DFT results

| Compound | Symmetry | System | Theory | Result |
|---|---|---|---|---|
| intermetallic VMnFeAl (110) surface | #216 | thickness t = 8.0 Å | PBEsol+DMFT | largest local d moment surviving at long times in the paramagnet 2.937 μB; largest unscreened (instantaneous) d-shell local moment 3.240 μB |
| ordered SrTe₂.₅Se₀.₅ | #35 | - | mTASK | m_h* (harmonic average over directions) 1.486 mₑ; optical transition energy (median) 4.044 eV |